{"formula": "orthorhombic GaAlPSb", "sg": "I212121", "case": "+3.6% shear deformation between [100] and [001]", "xc": "DFT-PBEsol", "calculated band gap [eV]": 0.34}